Within DFT-r2SCAN, Ag on Zr's site in HfZrO4 (space group P-1) (an ordered alloy) is found to have a Bader charge on Ag for defect charge state q = +1 of 1.24 e, a Bader charge on Ag for defect charge state q = -1 of 1.24 e, a Bader charge on Ag for defect charge state q = -2 of 1.03 e and a Bader charge on Ag for defect charge state q = -3 of 0.69 e. Within r²SCAN+rVV10, silver at an interstitial site (Ag_i) in wurtzite CdSe is found to have a Bader charge on Ag for defect charge state q = +1 of 0.34 e.